| Crystal | Symmetry | Theory | Remark | net magnetic moment μ [μB per atom] |
|---|---|---|---|---|
| MgSi2O5 | P-1 | r2SCAN meta-GGA | - | 0.00 |
| InAlAs2 | Pna21 | HSE06 hybrid DFT | - | 0.00 |
| Li2Ag4PbBr8 | C2/m | r2SCAN+rVV10 | - | 0.00 |
| CuAuGa2Te4 | Pc | r2SCAN meta-GGA | - | 0.00 |
| alpha-KrF2 | - | rev-vdW-DF2 | - | 0.00 |
| Cs4MgBi2 | P21/c | r2SCAN meta-GGA | - | 0.00 |
| TlSbAsO6 | P312 | r2SCAN+rVV10 | - | 0.00 |
| Ba2LaGaTeSe4 | Ima2 | SCAN | - | 0.00 |
| Gd5Y3O12 | I212121 | r2SCAN meta-GGA | the magnetic order is undecided | 0.35 |
| skutterudite IrP3 | - | r2SCAN meta-GGA | - | 0.00 |
| Co5In11 | P2/m | r2SCAN meta-GGA | - | 0.25 |
| Mg3W3Si4O10S6F2 | Cm | r2SCAN+rVV10 | - | 0.00 |
| BaSrGaNbO6 | F-43m | PBE0 | - | 0.00 |
| PtSe | P42/mmc | r2SCAN meta-GGA | - | 0.00 |
| InGeI3 | R3c | r2SCAN+rVV10 | - | 0.00 |
| Sc5Zr2N8 | Immm | r2SCAN meta-GGA | the magnetic order is undecided | 0.07 |
| Ru2B | Pnnm | HSE06 hybrid DFT | - | 0.32 |
| CaGeO3 wollastonite | P-1 | r2SCAN meta-GGA | - | 0.00 |
| K2Se5 | C2/m | r2SCAN meta-GGA | - | 0.00 |
| AgZnAl4 | P63/mmc | r2SCAN meta-GGA | - | 0.00 |
| MgMn3N | Pm-3m | r2SCAN meta-GGA | the magnetic order is undecided | 0.00 |
| KNaEuNbO5 | P4/nmm | r2SCAN meta-GGA | the magnetic order is undecided | 0.67 |
| ordered W0.5Mo0.5TeS | Pmn21 | r2SCAN+rVV10 | - | 0.00 |
| PbBrF | Pnma | revTPSS | - | 0.00 |